Simulation summary

Crystal	Symmetry	Case	Functional	Remark	Result	experimental value
alpha-Fe2O3	R-3c	spins ferromagnetic	vdW-DF-cx	-	density of states within about 0.4 eV of the Fermi level 0.776 states/eV per atom; spin polarisation near the Fermi level -77.99 %; largest spin moment on one atom 0.945 μB	Fe2O3 (α, R-3c): ordered moment = 4.9 μB (for Fe)
Ru3Ni5Ge2Si2	P3m1, trigonal	+1.6% biaxial strain in (0001), no Poisson relaxation	DFT-r2SCAN	-	density of states within about 0.4 eV of the Fermi level 0.607 states/eV per atom	-
Nb7Co6 mu phase	-	-1% [0001] uniaxial strain	MS2	-	density of states within about 0.4 eV of the Fermi level 0.938 states/eV per atom	-
Sn5Si7	Cm, monoclinic	using the Ge5Si7 cell parameters	DFT-PBEsol	-	density of states within about 0.4 eV of the Fermi level 0.089 states/eV per atom	-
Hf3Ti5Si8	Pmm2, orthorhombic	P = 10 GPa	DFT-r2SCAN	-	density of states within about 0.4 eV of the Fermi level 0.466 states/eV per atom	-
PbCO4	P4/nbm, tetragonal	-	DFT (LDA)	-	density of states within about 0.4 eV of the Fermi level 0.567 states/eV per atom	-
TaNb3Se8	C2/m, monoclinic	P = 5 GPa	DFT-PBEsol	-	density of states within about 0.4 eV of the Fermi level 0.664 states/eV per atom	-
TiVW2N2	C2221, orthorhombic	-	DFT (LDA)	-	density of states within about 0.4 eV of the Fermi level 0.450 states/eV per atom	-
ZrMo2ReS8	P3m1, trigonal	under biaxial strain of -2.4% in the (0001) plane	PBE+D3(BJ)	-	density of states within about 0.4 eV of the Fermi level 0.320 states/eV per atom; energy relative to the unstrained cell 15.50 meV/atom; mean in-plane stress, positive in tension -5.016 GPa	-
LiV2O4 spinel	-	relaxed from Imma	DFT-PBE	-	density of states within about 0.4 eV of the Fermi level 0.633 states/eV per atom; spin polarisation near the Fermi level 74.93 %; largest spin moment on one atom 1.312 μB; energy relative to the P21/m structure -48.60 meV/atom	-
Mo4S5SeTe2	P3m1, trigonal	P = 1 GPa	PBE+D3(BJ)	doubtful	density of states within about 0.4 eV of the Fermi level 0.116 states/eV per atom	-
CrTaTe4	P2/m	spins ferromagnetic	DFT (LDA)	-	density of states within about 0.4 eV of the Fermi level 0.914 states/eV per atom; largest spin moment on one atom 0.001 μB	-
LaIr3	R-3m	at 4 GPa	DFT-PBEsol	-	density of states within about 0.4 eV of the Fermi level 0.880 states/eV per atom	-
Pd3As2Se2	C2/m	+1.8% shear strain between [010] and [001]	optB88-vdW	-	density of states within about 0.4 eV of the Fermi level 0.381 states/eV per atom	-
TaNb5C6	P-6	-2% biaxial strain in the (0001) plane	DFT-r2SCAN	doubtful: the cell's symmetry or starting geometry may have kept it from a lower structure	density of states within about 0.4 eV of the Fermi level 0.488 states/eV per atom; energy relative to the unstrained cell 13.17 meV/atom; mean in-plane stress, positive in tension -7.597 GPa	-
Mo3ReS8	Pm	-0.8% biaxial strain in the (001) plane	DFT (LDA)	-	density of states within about 0.4 eV of the Fermi level 0.235 states/eV per atom	-
HfNb2N3	P4/mmm, tetragonal	-	AM05	-	density of states within about 0.4 eV of the Fermi level 0.435 states/eV per atom	-
cementite-type Ni3C	-	+3.6% [001] uniaxial strain	DFT-PBEsol	-	density of states within about 0.4 eV of the Fermi level 0.705 states/eV per atom; energy relative to the unstrained cell 8.021 meV/atom; uniaxial stress, positive in tension 8.035 GPa	-
NaSbSTe	Pmm2, orthorhombic	P = 6 GPa	RPBE	doubtful	density of states within about 0.4 eV of the Fermi level 0.207 states/eV per atom	-
In6GaN2As5	R3m	-	PBE+D4	-	density of states within about 0.4 eV of the Fermi level 0.114 states/eV per atom	-
HfMgZn4	Pmma, orthorhombic	under biaxial strain of +0.75% in the (001) plane	DFT-PBE	-	density of states within about 0.4 eV of the Fermi level 0.493 states/eV per atom; energy relative to the unstrained cell 0.844 meV/atom; mean in-plane stress, positive in tension 1.188 GPa	-
WMoN2	P3m1, trigonal	under biaxial strain of +2.4% in the (0001) plane	DFT-r2SCAN	-	density of states within about 0.4 eV of the Fermi level 0.708 states/eV per atom	-
Ga4Al4N7As	Pm, monoclinic	-	DFT-r2SCAN	-	density of states within about 0.4 eV of the Fermi level 0.047 states/eV per atom	-
Nb5O12	C2, monoclinic	-	DFT-r2SCAN	-	density of states within about 0.4 eV of the Fermi level 0.262 states/eV per atom	-
Ta4Se7S	Cm, monoclinic	-	PBE+D3(BJ)	-	density of states within about 0.4 eV of the Fermi level 0.627 states/eV per atom	-
Sn3Si4C5Ge2	Cm, monoclinic	-2.4% biaxial strain in (001), no Poisson relaxation	DFT-PBEsol	-	density of states within about 0.4 eV of the Fermi level 0.155 states/eV per atom; energy relative to the unstrained cell 15.96 meV/atom; mean in-plane stress, positive in tension -7.303 GPa	-
ZrTaNbN3	C2/c, monoclinic	+1% [001] uniaxial strain	DFT-PBE	-	density of states within about 0.4 eV of the Fermi level 0.348 states/eV per atom; energy relative to the unstrained cell 1.122 meV/atom; uniaxial stress, positive in tension 3.168 GPa	-
Ir3Co	Cmmm, orthorhombic	under biaxial strain of +0.75% in the (001) plane	DFT-PBEsol	-	density of states within about 0.4 eV of the Fermi level 1.204 states/eV per atom; largest spin moment on one atom 1.368 μB; energy relative to the unstrained cell 3.242 meV/atom; mean in-plane stress, positive in tension 5.161 GPa	-
NbMnC	Pnc2, orthorhombic	uniaxial [001] strain of +3.6%, laterally clamped	DFT-r2SCAN	-	density of states within about 0.4 eV of the Fermi level 0.466 states/eV per atom; spin polarisation near the Fermi level 2.05 %; largest spin moment on one atom 2.594 μB	-
TiTaSi2	Pm, monoclinic	P = 7.5 GPa	DFT-PBEsol	-	density of states within about 0.4 eV of the Fermi level 0.527 states/eV per atom	-
KMnH3	Pm-3m, cubic	ferromagnetically ordered	DFT (LDA)	doubtful	density of states within about 0.4 eV of the Fermi level 0.504 states/eV per atom; spin polarisation near the Fermi level -68.03 %	-
Ti6NbN7	R-3m	at 9 GPa	DFT-PBEsol	-	density of states within about 0.4 eV of the Fermi level 0.412 states/eV per atom	-